DFT results

r²SCAN molecular dynamics predicts that the recoil ejection of H from the surface of Si₃N₄(0001) (β phase, OH coverage: 6.0 nm⁻², NH coverage: 6.0 nm⁻²) (PKA: H with 1 H–N bond to the surface, depth from topmost atom: 0.69 Å, direction: outward normal, cell: 1.50 nm², temperature: 0 K) (remark: not checked against measurements) has a critical recoil energy of 5.26 eV and a recoil threshold energy normalised by the frozen-atom removal energy of 1.08.
rev-vdW-DF2 gives CH₃OH adsorbed on (321)-oriented Mo precovered with ethylbenzene at 1.2 × 10¹⁴ molecules/cm² (1.67 nm² cell, PhEt: ethylbenzene) a net charge of the adsorbed species by Bader analysis of -0.08 e, a work function shift upon adsorption of -0.16 eV and a highest harmonic vibrational frequency of the adsorbate of 3113 cm⁻¹.
PBEsol ΔSCF on r²SCAN+rVV10 geometries predicts that a surface Hf atom (bonded to 6 O, and to Cl of the adsorbate; 1.9 Å below the adsorbate-free surface's top heavy atom; one of 2 alike) beside reacted SiCl4 (split into Cl3Si (on Hf and O) and Cl (with no bond to the surface)) on hydroxylated m-HfO₂(-111) surface with terminal OH, bridging OH and H₂O coverages of 2.3, 2.3 and 2.3 nm⁻² (adsorption density 0.76 nm⁻²) (remark: its lab check passed, but had no case like this; its calibration, in a metal, may not carry over; other products may be lower; less sure for a transition metal in a compound) has a Hf 4f7/2 BE (vs. E_vac of the adsorbate-free surface, one-point calibration to experiment) of 20.74 eV.
DFT (r2SCAN) predicts that an O atom (bonded to 1 In, 1 Ga and 1 Zn; 3.09 Å from the defect) at an O vacancy (charge 0; the missing O was bonded to 1 In, 1 Ga and 1 Zn; nearest metals In at 1.3 Å, Ga at 1.7 Å, Zn at 3.2 Å, In at 3.4 Å and Zn at 3.5 Å) in amorphous indium gallium zinc oxide with an atomic ratio of In:Ga:Zn = 1:2:1 (remark: such values missed their lab check; a learned potential made the glass; includes a lasting rearrangement of the glass) has a NQCC C_Q for ¹⁷O of 4.53 MHz and an asymmetry parameter η of the electric field gradient tensor of 0.74.
ωB97M-V/SMD//B3LYP-D4 predicts that H₂F₃⁻ attack on Si(OH)F₂-OH in aqueous solution with Si–O bond cleavage (3 added explicit waters, c(etchant) = 1 mol/L, along the associative path) (remark: this method missed its lab check) has a ΔG_RC relative to isolated reactants (T = 25 °C) of 6.5 kJ/mol, a first transition-state free energy with respect to infinitely separated reactants (silicon–fluorine bond formation and hydrogen transfer, 25 °C) of 27.5 kJ/mol, a free energy of intermediate 1 (adduct) at 25 °C with respect to the separated reactants of -9.2 kJ/mol, a ΔG of TS2 vs. separated reactants (H transfer, 25 °C) of 9.2 kJ/mol, a Gibbs free energy of the second intermediate (adduct) relative to the separated reactants at 25 °C of -2.0 kJ/mol and a G(TS3, Si-O breaking) − ΣG(isolated reactants) at 25 °C of 17.8 kJ/mol.
rev-vdW-DF2 gives 6-atom Mg cluster on clean Si(100), p(2×2) asymmetric-dimer reconstruction (putative global minimum, unreacted with the surface) (remark: the same calculation in r2SCAN+rVV10 missed its lab check; may include a change of the surface itself; an atom lies within the surface; a cluster fell apart in this method) an E_b = [n E_adatom/slab − E_cluster/slab − (n − 1) E_slab]/n of 0.05 eV, an energy cost of splitting off one atom as an isolated adatom of 0.17 eV, a ΔE per atom relative to bulk metal of -0.37 eV, an E_bind per atom, free-atom reference (positive = stable) of 1.74 eV, a dissociation energy into adsorbed 4-atom and 2-atom clusters of 0.38 eV and a dissociation energy into adsorbed 3-atom and 3-atom clusters of 0.78 eV.
PBEsol on HSE06 geometries gives Cd on Ga's site next to Si on Ga's site in wurtzite GaN (P63mc) (charge +1, spin 1/2, about C1 symmetry, nucleus: Ga with 4 N at 1.92 to 1.99 Å, 1.95 Å from the atom with the most spin) (remark: the isotropic part lacks core polarization) a ⁶⁹Ga isotropic hyperfine coupling of -46.7 MHz and a Ga-69 dipolar hyperfine constant A_dip (A∥ = A_iso + 2A_dip) of 1.56 MHz.
rev-vdW-DF2//r²SCAN+rVV10 predicts that the reaction Ga* + 3 HCl(g) + PEt3(g) → Ga vacancy holding 3 H + GaCl3(PEt3)(g) at a top Ga atom (originally bonded to 3 O) on β-Ga₂O₃ (010), clean surface (in-plane supercell area: 1.37 nm2) (remark: not checked against measurements; the surface is metastable, as it has a lower form) has an overall reaction energy, normalized per atom removed of -5.33 eV.